Computed values

bare α-Al₂O₃ (0001) substrate, surface Al atom (bonded to 3 O, and to O of the adsorbate; 0.3 Å above the adsorbate-free surface's top heavy atom) beside intact adsorbed H2O, surface concentration Γ = 0.73 nm⁻² by r2SCAN ΔSCF on r2SCAN+rVV10 geometries (remark: its calibration, in a metal, may not carry over) => Al 2p3/2 core-electron binding energy (CEBE) from the adsorbate-free substrate's vacuum level on a scale anchored to one measured line 78.79 eV